Computed values

pyrite-type GeN₂, C on the Ge site, 1 in 16
functional: HSE12s
theoretical widest gap in the density of states around EF: 1.895 eV
theoretical E_LUMO − E_HOMO: 1.840 eV

ZrGeO₄ [P2₁/c, monoclinic]
functional: PBEsol
ΔEf: -2.57 eV per atom

Pt₂CuIn [I4/mmm, tetragonal], (100) face, 4.0 Å film
functional: HSE12s
remark: doubtful: it includes the strain energy of another functional's geometry
surface formation energy: 1.59 J m-2

CaAg₂Ge₂ [Fmmm, orthorhombic]
functional: r2SCAN
unit cell dimension a: 6.102 angstrom
b-axis length: 6.118 angstrom
unit-cell parameter c: 10.91 angstrom
calculated density: 6.541 g/cc
mean nearest-neighbor separation: 2.673 angstrom
Ge–neighbour distance averaged over the 5 closest atoms: 2.597 angstrom

Sr₃Cu₂Fe₂As₄ [P3̄m1, trigonal], neutral As-on-Fe antisite defect, 33-atom cell
functional: PBEsol
electronic DOS in a window of about ±0.4 eV centered on the Fermi energy: 0.505 states/eV per atom
spin polarization near EF: -31.62 %
net magnetic moment of the simulation cell (spin only): 7.277 μB
max. atomic spin moment ms: 2.127 μB

YSc₂N₃ [P4/nmm, tetragonal], (100) face, 8.2 Å film
functional: HSE06
theoretical bandgap: 0.56 eV

2H-MoTe₂, La on the Mo site, 1 in 8
functional: LDA
remark: doubtful: the moment doesn't fit the electron count, so bands are partly filled on this k-mesh
net magnetic moment of the simulation cell (spin only): 1.45 μB
max. atomic spin moment ms: 0.197 μB

TiAs2-type HfSb₂, (010) face, 11.2 Å film
functional: HSE06
remark: doubtful
electronic DOS in a window of about ±0.2 eV centered on the Fermi energy: 0.288 states/eV per atom

ordered Mg₀.₅Cd₀.₅S₀.₅Se₀.₅ [Pmn2₁, orthorhombic], (100) face, 4.2 Å film
functional: PBEsol
surface formation energy: 0.39 J m-2

YCrO4 [I41/amd], (110) surface, 5.0 Å film
functional: HSE06
theoretical bandgap: 2.40 eV

PtNb₂Te₆ [C2/m, monoclinic]
functional: vdW-DF-C09
electronic DOS in a window of about ±0.4 eV centered on the Fermi energy: 0.328 states/eV per atom

Ta₈W [I4/mmm, tetragonal], (100) face, 19.6 Å film
functional: HSE06
remark: doubtful: it includes the strain energy of another functional's geometry
surface formation energy: 2.60 J m-2

Mn5Fe2Ni3 [Cmmm], (110) surface, 9.3 Å film
functional: HSE06
remark: doubtful: it includes the strain energy of another functional's geometry
surface formation energy: 2.10 J m-2

NaTl₂CrCl₆ [P3̄m1, trigonal], (112̄0) face, 10.3 Å film
functional: HSE06
conduction band minimum below the vacuum level: 3.86 eV

OsGe [P2₁3, cubic]
functional: r2SCAN
onset energy of strong light absorption (abs. coeff. 10/μm): 1.055 eV
reflectance at 589 nm: 48.75 %
refractive index at 589 nm: 4.832
extinction coefficient at 589 nm: 1.924
refractive index at 193 nm: 2.985
extinction coefficient at 193 nm: 2.865

Ge₃SiC [Cm, monoclinic]
functional: r2SCAN
ΔEf: 0.35 eV per atom